DFT results

Within r2SCAN, an unsupported (111) film with a thickness of 0.69 nm, made of Al (aluminium) (Fm3̄m) (3 atomic layers thick, top surface covered by an ordered chlorine overlayer at 7.3 atoms nm⁻²) (remark: partly reconstructed from the ideal cut) is found to have a height of Cl above the film's highest atom of 1.81 Å, a shortest distance from adsorbed Cl to Al of 2.30 Å and a shortest distance from adsorbed Cl to Cl of 2.82 Å.
Within r2SCAN, an unsupported (110) film with a thickness of 0.67 nm, made of Mo (molybdenum) (Im3̄m) (3 atomic layers thick, top surface covered by an ordered chlorine overlayer at 7.1 atoms nm⁻²) is found to have a height of Cl above the film's highest atom of 1.85 Å and a shortest distance from adsorbed Cl to Mo of 2.46 Å.